Computed values

* H migration toward the interior of TiSi at its Si/Ti-terminated (210) facet, axes b < c < a, the most weakly bound atom of an adsorbed layer of 10.3 H atoms/nm² (10 per cell), with the others left on the surface, from its most stable site on the surface to that up to 2.15 Å deep: RPBE on rescaled rev-vdW-DF2 geometries (remark: not checked against measurements; the saddle leads to a state with another adatom moved) energy barrier for the entire pathway, neglecting zero-point vibrational energy 0.62 eV
* inward O diffusion at stepped Ir(211), initial state: most stable surface site, final state: most stable subsurface site down to 2.15 Å, moving atom: the most weakly adsorbed of 4 O per cell (5.5 nm⁻²), others remain adsorbed: BEEF-vdW on rescaled rev-vdW-DF2 geometries (remark: not checked against measurements; the highest saddle may be that of a move along the surface; the saddle leads to a state with a displaced host atom) energy barrier for the entire pathway, neglecting zero-point vibrational energy 2.03 eV
* hydroxylated h-La2O3(0001) with 10.0 OH/nm², reaction O-H* + Si2Cl6 → O-Si(SiCl3)Cl2* + HCl (first ligand exchange; SiCl3 = trichlorosilyl), 1.20 nm² supercell: rev-vdW-DF2//r²SCAN+rVV10 (remark: r2SCAN+rVV10 missed its lab check on barriers; a higher saddle may lie on the way; a lower path may exist; the path ends above the lowest product, and the step's own rise may be far lower; the products lie above the transition state; the saddle covers only part of the step; the saddle may be that of another motion) maximum uphill energy along the full pathway through desorption, from any state to any later one 1.63 eV
* LaF3(0001), ligand transfer F* + AlCl(CH3)2 → Cl* + AlF(CH3)2, which hands Cl to a top La atom (originally bonded to 9 F; already with 2 Cl in place of as many F), 1.33 nm² cell: HSE06-D3(BJ)//r²SCAN+rVV10 (remark: r2SCAN+rVV10 missed its lab check on barriers; a higher saddle may lie on the way; a lower path may exist; a more strongly bound state lies off this path; the saddle may be that of another motion) effective activation energy Ea,eff (largest uphill climb from any state to a later one, desorption included) 2.01 eV
* AlN(10-10), with one NH2 on each top Al and one H on each top N, reaction N-H* + AlCl3 → N-AlCl2* + HCl (first ligand exchange), 0.93 nm² cell: r²SCAN+rVV10 (remark: this method missed its lab check on barriers; the path ends above the lowest product, and the step's own rise may be far lower) maximum uphill energy along the full pathway through desorption, from any state to any later one 1.47 eV
* inward diffusion of F at the Ru/Si-terminated CsCl-type RuSi(110) surface, F at 1.4 at./nm², from its strongest binding site on the surface to its strongest within 2.15 Å below it: BEEF-vdW on rescaled rev-vdW-DF2 geometries (remark: not checked against measurements; the shallow and deep sites lie at nearly one depth; the saddle leads to a state with a displaced host atom) energy barrier for the entire pathway, neglecting zero-point vibrational energy 5.31 eV
* inward diffusion of Si at the Cu(100) surface, 1.7 Si atoms/nm², from its most stable site on the surface to that 2.15 to 4.3 Å deep: RPBE on rescaled rev-vdW-DF2 geometries (remark: not checked against measurements; a whole plane shifted sideways, so it may depend on the slab's size; the saddle leads to a state with a displaced host atom) energy barrier for the entire pathway, neglecting zero-point vibrational energy 2.15 eV
* inward diffusion of F at the Nb(110) surface, 1.6 F atoms/nm², from its most stable site up to 2.15 Å deep to that 2.15 to 4.3 Å deep: BEEF-vdW on rescaled rev-vdW-DF2 geometries (remark: not checked against measurements; a lower minimum on the outer side makes the barrier from there higher) energy barrier for the entire pathway, neglecting zero-point vibrational energy 0.00 eV
* hydroxylated m-HfO2(-111), OH_t = 2.3 nm⁻² and OH_br = 2.3 nm⁻² (t = terminal, br = bridging), reaction O-H* + O-Sn(NMe2)3* → (O)2Sn(NMe2)2* + HNMe2 (later ligand exchange; following O-H* + Sn(NMe2)4 → O-Sn(NMe2)3* + HNMe2; the grafted Sn is bonded to two O of the surface), 1.31 nm² supercell: rev-vdW-DF2//r²SCAN+rVV10 (remark: r2SCAN+rVV10 missed its lab check on barriers; other bonds change too) maximum uphill energy along the full pathway through desorption, from any state to any later one 1.59 eV
* N out-diffusion at the Al-terminated γ-TiAl(110) surface, indices of the four-atom cell, the most weakly bound atom of an adsorbed layer of 4.4 N atoms/nm² (3 per cell), with the others left on the surface, from its most stable site up to 2.15 Å deep to that on the surface: RPBE on rescaled rev-vdW-DF2 geometries (remark: not checked against measurements; the shallow and deep sites lie at nearly one depth) energy barrier for the entire pathway, neglecting zero-point vibrational energy 1.68 eV
* fluorinated wurtzite ZnO (10-10) surface with an F coverage of 11.9 nm⁻², ligand transfer F* + ZrCl4 → Cl* + ZrFCl3, which hands Cl to a top Zn atom (originally bonded to 4 F and 1 O), 1.34 nm² supercell: r²SCAN+rVV10 (remark: this method missed its lab check on barriers; a higher saddle may lie on the way; a more strongly bound state lies off this path; the surface is metastable, as it has a lower form) effective activation energy Ea,eff (largest uphill climb from any state to a later one, desorption included) 1.71 eV
* diffusion of subsurface N toward the Si-terminated NbSi2(10-12) surface, N adlayer at 4.9 at./nm² (5 at./cell), only the most weakly held atom starting below the surface, from its energetically preferred site within a depth of 2.15 Å to its preferred surface site: r²SCAN+rVV10 on rescaled rev-vdW-DF2 geometries (remark: not checked against measurements) energy barrier for the entire pathway, neglecting zero-point vibrational energy 0.70 eV
* S out-diffusion at the Si-terminated hexagonal MoSi2(10-11) surface, 1.4 S atoms/nm², from the most stable subsurface site within 2.15 Å of the surface to the most stable surface site: rev-vdW-DF2 (remark: not checked against measurements; a host atom moved far off its site; metastable, as a structure with a displaced host atom lies over 1 eV lower; a lower minimum on the inner side makes the barrier from there higher; the saddle leads to a state with a displaced host atom) energy barrier for the entire pathway, neglecting zero-point vibrational energy 0.05 eV, ZPE correction to the activation energy -0.01 eV, attempt frequency at 300 °C 4.9e+12 s⁻¹
* (111) surface of CdF2, ligand transfer F* + BCl3 → Cl* + BFCl2, which hands Cl to a top Cd atom (originally bonded to 7 F), 1.50 nm² supercell: r²SCAN+rVV10 (remark: this method missed its lab check on barriers; a barrierless path may exist; a more strongly bound state lies off this path; the saddle may be that of another motion) effective activation energy Ea,eff (largest uphill climb from any state to a later one, desorption included) 0.33 eV
* MgF2(110), ligand transfer F* + TiCl4 → Cl* + TiFCl3, which hands Cl to a top Mg atom (originally bonded to 5 F), 1.58 nm² cell: r²SCAN+rVV10 (remark: this method missed its lab check on barriers; a higher saddle may lie on the way; no saddle was found; the ligand ends on another atom) effective activation energy Ea,eff (largest uphill climb from any state to a later one, desorption included) 1.61 eV
* B migration toward the interior of RhAl at its Al/Rh-terminated (110) facet, B at 1.3 at./nm², from its strongest binding site on the surface to its strongest within 2.15 Å below it: r²SCAN+rVV10 on rescaled rev-vdW-DF2 geometries (remark: not checked against measurements; run without spin, though it may be magnetic) energy barrier for the entire pathway, neglecting zero-point vibrational energy 1.07 eV
* β-Si3N4(0001), surface coverage 6.0 NH2 nm⁻² and 6.0 NH nm⁻², reaction N-H* + N-SiH2Cl* → (N)2SiH2* + HCl (later ligand exchange; following N-H* + SiH2Cl2 → N-SiH2Cl* + HCl; the grafted Si is bonded to one NH of the surface), 1.50 nm² supercell: r²SCAN+rVV10 (remark: this method missed its lab check on barriers; may be largely strain; other bonds change too; the path ends above the lowest product, and the step's own rise may be far lower) maximum uphill energy along the full pathway through desorption, from any state to any later one 1.93 eV
* out-diffusion of H toward the Si/Ti-terminated C54 TiSi2(131) surface, axes a < b < c, 1.4 H atoms/nm², from its most stable site 2.15 to 4.3 Å deep to that up to 2.15 Å deep: RPBE on rescaled rev-vdW-DF2 geometries (remark: not checked against measurements) energy barrier for the entire pathway, neglecting zero-point vibrational energy 0.36 eV
* (100) surface of LiF, ligand transfer F* + SiCl2(CH3)2 → Cl* + SiFCl(CH3)2, which hands Cl to a top Li atom (originally bonded to 5 F), 1.18 nm² supercell: ωB97M-V//r²SCAN+rVV10 (remark: r2SCAN+rVV10 missed its lab check on barriers; a lower path may exist; the product has a lower form) effective activation energy Ea,eff (largest uphill climb from any state to a later one, desorption included) 1.85 eV
* out-diffusion of hydrogen at the (10-10) face of ruthenium, H adlayer at 14.4 at./nm² (10 at./cell), only the most weakly held atom starting below the surface, from its energetically preferred site within a depth of 2.15 Å to its preferred surface site: r²SCAN+rVV10 on rescaled rev-vdW-DF2 geometries (remark: not checked against measurements; the saddle leads to a state with another adatom moved) energy barrier for the entire pathway, neglecting zero-point vibrational energy 0.37 eV
* diffusion of subsurface N toward the Si-terminated IrSi(011) surface, axis convention b < a < c, the least-bound N of an adlayer with θ(N) = 5.1 nm⁻² (4 per cell), other N atoms remaining on the surface, hop from the preferred site 2.15–4.3 Å deep to the preferred site 0–2.15 Å deep: rev-vdW-DF2 (remark: not checked against measurements; the layer reconstructs the surface, and other reconstructions may be lower; a whole plane shifted sideways, so it may depend on the slab's size) energy barrier for the entire pathway, neglecting zero-point vibrational energy 1.81 eV, ZPE correction to the activation energy -0.05 eV, attempt frequency at 300 °C 1e+13 s⁻¹
* MgCl2(10-14), ligand transfer Cl* + Hacnac → acnac* + HCl (acnac = 4-iminopent-2-en-2-olate), which hands acnac to a top Mg atom (originally bonded to 5 Cl), 1.56 nm² cell: ωB97M-V//r²SCAN+rVV10 (remark: r2SCAN+rVV10 missed its lab check on barriers; the product has a lower form) effective activation energy Ea,eff (largest uphill climb from any state to a later one, desorption included) 2.13 eV
* fluorinated beta-Ga2O3(010), 11.6 F/nm², ligand transfer F* + SiHCl(CH3)2 → H* + SiFCl(CH3)2, which hands H to a top Ga atom (originally bonded to 3 F and 2 O), 1.37 nm² supercell: rev-vdW-DF2//r²SCAN+rVV10 (remark: r2SCAN+rVV10 missed its lab check on barriers; a more strongly bound state lies off this path; the surface is metastable, as it has a lower form) effective activation energy Ea,eff (largest uphill climb from any state to a later one, desorption included) 0.74 eV
* inward diffusion of P at the Rh(100) surface, 1.7 P atoms/nm², from its most stable site on the surface to that 2.15 to 4.3 Å deep: rev-vdW-DF2 (remark: not checked against measurements; the saddle leads to a state with a displaced host atom) energy barrier for the entire pathway, neglecting zero-point vibrational energy 3.65 eV, ZPE correction to the activation energy 0.01 eV, attempt frequency at 300 °C 3.1e+12 s⁻¹